Calculated properties

[LDA] Mo2Ru3 (space group I4/mmm): D(E) averaged from about 0.2 eV below to about 0.2 eV above E_F = 1.242 states/eV per atom